{"formula": "Al", "sg": "Fm-3m", "xc": "DFT-r2SCAN", "total magnetic moment per atom [μ_B/atom]": 0.00}